Simulation summary

Within r2SCAN, substitutional cobalt on the gallium site in β-gallium sesquioxide (on the Ga site with 6 O neighbours at a mean 2.00 Å, net spin 0 μB at charge 0 and 1 μB at charge -1, in a metastable form at charge -1) (remark: the spin is unsure; a lower electronic state was found) is found to have a generalised configuration coordinate offset ΔQ between the 0 and -1 charge states of 1.81 amu^½ Å and a maximum atomic displacement between charge states 0 and -1 of 0.18 angstrom. Within r2SCAN+rVV10 on r2SCAN geometries, an extra Ru atom in amorphous ZrSiO4 (charge +3, Fermi level at mid-gap, mean over cells' lowest sites) (remark: not checked against measurements; a learned potential made the glass) is found to have an E_sol (ref. bulk Ru) of 3.14 eV and an insertion energy relative to an isolated Ru atom of -3.53 eV. A Ga atom (with a share of the trapped electrons; neighbours O at 1.86, 2.02 and 2.02 Å; nearest metal In at 2.64 Å; 4.79 Å from the defect) at interstitial H (charge -1; as a hydroxyl; nearest metals Ga at 2.4 Å, Ga at 2.5 Å, Ga at 2.8 Å, In at 2.9 Å and In at 3.2 Å) in amorphous In-Ga-O with In:Ga = 1:2 was studied in HSE06 on r2SCAN geometries (remark: such values missed their lab check; a learned potential made the glass; metals trap two of the electrons, and in HSE06 such forms are almost never as stable as charge +1; includes a lasting rearrangement of the glass), where its ⁷¹Ga quadrupole coupling constant (C_Q) equals -38.4 MHz and its asymmetry parameter η of the electric field gradient tensor equals 0.08. In_5 on clean β-Mo2N(001) (unreacted with the surface) was studied in RPBE (remark: the same calculation in r2SCAN+rVV10 missed its lab check), where its energy of the heaped or upright form relative to the flat-lying form equals 0.22 eV. An ordered monolayer of the carboxylic acid C8H8O2 (R-COOH → RCOO* + H*, R = benzyl, H* on a surface anion) on bare α-Al2O3(0001) was studied in rev-vdW-DF2 (remark: this kind of calculation missed its lab check; at one density or more, includes a rearrangement of the surface), where its packing density with the lowest energy per molecule among 2.56, 3.41 and 5.11 equals 2.56 molecules/nm². Within r2SCAN on HSE06 geometries, substitutional technetium on the silicon site in β-trisilicon tetranitride (charge 0, spin 1/2, about Cs symmetry, nucleus: Si with 4 N at 1.72 to 1.73 Å, 5.32 Å from the atom with the most spin, mean of 2 alike) is found to have a net unpaired spin inside the atomic Voronoi polyhedron of 0.001 electrons. Substitutional boron on the silicon site paired with substitutional germanium on the silicon site in alpha-quartz silicon(IV) oxide (P3_221) (net spin 1 μB at charge 0 and 0 μB at charge -1) was studied in HISS (remark: such values missed their lab check), where its 0 K emission peak width (FWHM) for capture of a CBM electron by the 0 charge state equals 0.60 eV. The reaction H* + H* → H2(g) (recombinative desorption) at two top atoms that face each other across a trough (Ge-H and Sn-H) on hydrogen-terminated Ge(110) surface (1.36 nm² cell) was studied in RPBE//r2SCAN+rVV10 (remark: r2SCAN+rVV10 missed its lab check on barriers), where its energy barrier equals 0.97 eV, its reverse barrier from the adsorbed products equals 0.20 eV and its overall kinetic barrier for reaction and desorption (largest cumulative climb between any state and a later one) equals 0.97 eV.